Crystal	Space group	Theory	Result
Sc3NiMgN4	Cmcm	r2SCAN, with independent particles	film's extinction coefficient k at 193 nm 1.33; film's refractive index n at 193 nm 2.18
Rh4InY3O12	Pm	r2SCAN with the gap of HSE06, with independent particles	film's extinction coefficient k at 193 nm 1.12; film's refractive index n at 193 nm 2.34
Au2MgO4	C2221	r2SCAN with the gap of HSE06, with independent particles	film's extinction coefficient k at 193 nm 1.34; film's refractive index n at 193 nm 1.68
Hg2HfDy	Fm-3m	r2SCAN, with independent particles	film's extinction coefficient k at 193 nm 1.87; film's refractive index n at 193 nm 1.55; thickness for an optical density of 3 at 193 nm 58 nm
ordered ZnIn3.75Ga0.25ON4	P1	r2SCAN+rVV10, with independent particles	film's extinction coefficient k at 193 nm 1.03; film's refractive index n at 193 nm 1.99
Ga4Ti4Ta3NbO24	Pm	r2SCAN with the gap of HSE06, with independent particles	film's extinction coefficient k at 193 nm 1.11; film's refractive index n at 193 nm 2.31
Ga2Al3SeI9	P1	r2SCAN with the gap of HSE06, with independent particles	film's extinction coefficient k at 193 nm 1.20; film's refractive index n at 193 nm 2.23
Ta2Sn2O7	P21	r2SCAN with the gap of HSE06, with independent particles	film's extinction coefficient k at 193 nm 1.45; film's refractive index n at 193 nm 2.89